Computed values

With revTPSS, we obtain for YAlCO (P63mc) a hole mass (harmonic mean over directions) of 0.609 m_e and a median energy of the optical transitions of 5.143 eV.